Calculations on low-temperature orthorhombic lanthanum cuprate with r2SCAN yield an avg. spin mag. moment per Cu (own + induced) of 0.65 μB.